Calculations on ordered OsAsTe$_{0.5}$Se$_{0.5}$ (space group P$\bar{1}$) with r2SCAN+rVV10 yield a hole mass (harmonic mean over directions) of 0.592 m_e.
With PET-OMAD-S (machine-learned potential), we obtain for Ti$_3$MoAl$_2$ intermetallic (space group P$\bar{3}$m1) an elastic constant C44 of 47.03 GPa, a Poisson's ratio (Hill average) of 0.335, a longitudinal speed of sound in a polycrystal of 6.207 km/s, a transverse speed of sound in a polycrystal of 3.089 km/s and an elastic Debye temperature of 413.1 K.
Calculations on gamma-TiAl (space group P4/mmm) (+1.5% uniaxial strain along [110]) with DFT-LDA (remark: without LO-TO splitting) yield a highest zone-center phonon of 319 cm-1.
With GW (G0W0@r2SCAN), we obtain for C6H4S4 (space group P-1) (at 1 GPa) a theoretical band gap of 3.4 eV.
Calculations on akimotoite (MgSiO$_3$) (space group R$\bar{3}$) ([1$\bar{1}$00] axis strained uniaxially by -1.5%) with DFT (PBEsol) yield an energy relative to the unstrained cell of 2.436 meV/atom and a uniaxial stress, positive in tension of -5.633 GPa.
Calculations on the vanadium telluride VTe (space group Cmcm) with r2SCAN meta-GGA yield a magnetic moment of 0.0 μB/atom.
With r2SCAN meta-GGA, we obtain for Li2CdSiS2Se2 (space group Pc) a volume of 22 Å³/atom.
With rev-vdW-DF2, we obtain for Re$_3$S$_3$Se$_2$Te (space group P3m1) a density of 8.886 g/cm³, a mean distance to the nearest neighbour of 2.484 Å, a lattice constant a of 3.246 Å, a lattice constant c of 19.25 Å and a mean distance from the Re site to its 6 nearest neighbours of 2.511 Å.